DFT results

We ran B2GP-PLYP-D3(BJ)//ωB97X-D3(BJ) on the electron-induced dipolar dissociation of gaseous SiHFCl into Cl⁻ and SiHF⁺ (remark: not checked against measurements) and found that its thermochemical threshold energy at 0 K is 9.22 eV. When dissociative electron attachment to gas-phase RhF(CO)3 yielding Rh(CO)3⁻ + F is calculated with ωB97M-V//ωB97X-D3(BJ) (remark: not checked against measurements), the thermochemical threshold energy at 0 K is 2.17 eV. We ran ωB97M-V//ωB97X-D3(BJ) on the gas-phase dissociative ionization e⁻ + Ni(CO)2(CNMe) → Ni(CO)(CNMe) + CO⁺ + 2 e⁻ (CNMe: methyl isocyanide) (remark: not checked against measurements) and found that its thermochemical threshold energy at 0 K is 15.45 eV. When the reaction Lu(OH)(g) + e⁻ → Lu⁺(g) + OH(g) + 2e⁻ is calculated with PBE0-D3(BJ)//ωB97X-D3(BJ) (remark: not checked against measurements), the thermochemical threshold energy at 0 K is 11.39 eV. We ran ωB97M-V//ωB97X-D3(BJ) on the gas-phase dissociative ionization e⁻ + SnH(OMe)2 → SnH(OMe)⁺ + OCH3 + 2 e⁻ (remark: not checked against measurements) and found that its thermochemical threshold energy at 0 K is 10.29 eV. When the gas-phase dissociative ionization e⁻ + HfMeF → HfMe + F⁺ + 2 e⁻ is calculated with PBE0-D3(BJ)//ωB97X-D3(BJ) (remark: not checked against measurements; the spin-orbit correction may lower a closed shell slightly too much), the thermochemical threshold energy at 0 K is 24.11 eV. We ran B2GP-PLYP-D3(BJ)//ωB97X-D3(BJ) on the gas-phase dissociative ionization e⁻ + Rh(CO)(PMe3) → Rh(PMe3)⁺ + CO + 2 e⁻ (remark: not checked against measurements) and found that its thermochemical threshold energy at 0 K is 8.18 eV. We ran PBE0-D3(BJ)//ωB97X-D3(BJ) on the gas-phase dissociative electron attachment e⁻ + GaH2(OSiMe3) → GaH(OSiMe3) + H⁻ (remark: not checked against measurements) and found that its thermochemical threshold energy at 0 K is 2.60 eV.